Simulation summary

formula; system; method; remark; activation barrier for ferroelectric switching [meV per formula unit]
(Li, Hf)-codoped w-GaN with Li on 2.08% and Hf on 4.17% of cation sites; no applied stress, one quasirandom Ga45Hf2LiN48 supercell, lowest-energy route found for polarity inversion of 48 f.u., path unconstrained; r2SCAN meta-GGA; not checked against measurements; 105.0